crystal & symmetry & theory & result \\
\hline
Fe$_{3}$Ir$_{4}$Ga & P4$_{2}$/mmc & r2SCAN meta-GGA & shear modulus 90 GPa; elastic modulus 241 GPa \\
CoPb & P$\bar{3}$ & r2SCAN meta-GGA & E$_{form}$ 0.13 eV/atom \\
Ti$_{3}$Cr$_{2}$PdGe$_{3}$ & Amm2 & r2SCAN meta-GGA & largest local moment 2.38 μ_B; magnetisation μ$_{0M}$ 0.22 T; modulus of the electron spin polarization P(E$_{F}$) 23 %; ferromagnetic stabilization energy relative to the lowest competing magnetic order 19 meV per magnetic atom \\
Re(NH3)2O(OH)2·2H2O & P21/c & r2SCAN+rVV10 & E$_{form}$ -0.85 eV/atom \\